Computed values

CdHg4Zn3S8 (P3m1), aluminum incorporated on the zinc sublattice (Al_Zn) (site 3 of 3), sublattice concentration 1/9 by AM05 (remark: doubtful: it includes the strain energy of another functional's geometry) => ΔE_sub 0.13 eV
Zr2Pd2InSb (I-42d), copper incorporated on the palladium sublattice (Cu_Pd), sublattice concentration 1/8 by PBEsol => ΔE_sub 1.56 eV
SrRhZnIn (R3m), gold incorporated on the rhodium sublattice (Au_Rh), sublattice concentration 1/8 by HSE06 => ΔE_sub -0.01 eV
Y3CuSiS7 (P63), antimony incorporated on the sulfur sublattice (Sb_S) (site 2 of 3), sublattice concentration 1/14 by MACE-MPA-0+D3(BJ) (machine-learned potential) => ΔE_sub 3.32 eV
SrHfCu4Al2 (P-6m2), gold incorporated on the copper sublattice (Au_Cu) (7-fold site), sublattice concentration 1/16 by PBEsol => ΔE_sub -0.80 eV
MoPd6Al (P4/mmm), tungsten incorporated on the molybdenum sublattice (W_Mo), sublattice concentration 1/4 by HSE06 (remark: doubtful: it includes the strain energy of another functional's geometry) => ΔE_sub -0.08 eV
D022 TaAl3 (I4/mmm), arsenic incorporated on the aluminum sublattice (As_Al) (site 2 of 2), sublattice concentration 1/27 by PET-MAD-S 1.6 (machine-learned potential) => ΔE_sub 0.89 eV
Sr5MgZn2 (Fmmm), Zr substituting for Sr (9-fold site), 1 in 20 by HSE06 => ΔE_sub 1.73 eV
TiAu2Cu (P4/mmm), palladium incorporated on the gold sublattice (Pd_Au), sublattice concentration 1/16 by PBEsol => ΔE_sub -0.22 eV
hexagonal delafossite YCuO2, mercury incorporated on the copper sublattice (Hg_Cu), sublattice concentration 1/8 by r2SCAN+rVV10 (remark: doubtful: it includes the strain energy of another functional's geometry) => ΔE_sub 1.96 eV
SrMnP (P4/nmm), chromium incorporated on the manganese sublattice (Cr_Mn), sublattice concentration 1/8 by PBEsol => ΔE_sub 0.39 eV
Ti4GaGeN2 (P-6m2), tin incorporated on the gallium sublattice (Sn_Ga), sublattice concentration 1/4 by LDA (remark: doubtful: it includes the strain energy of another functional's geometry) => ΔE_sub 0.35 eV
Mg9Si5 (P63/m), Mo substituting for Mg (11-fold site), 1 in 18 by PET-OMat-S (machine-learned potential) => ΔE_sub 1.06 eV
LaAgO (P4/nmm), lead incorporated on the silver sublattice (Pb_Ag), sublattice concentration 1/8 by r2SCAN+rVV10 (remark: doubtful) => ΔE_sub -0.47 eV
Zr3VN4 (R-3m), bismuth incorporated on the vanadium sublattice (Bi_V), sublattice concentration 1/4 by PET-OMat-S (machine-learned potential) => ΔE_sub 5.88 eV
stannite Cu2HgSnSe4 (I-42m), In substituting for Sn, 1 in 5 by rev-vdW-DF2 (remark: doubtful: it includes the strain energy of another functional's geometry) => ΔE_sub -0.27 eV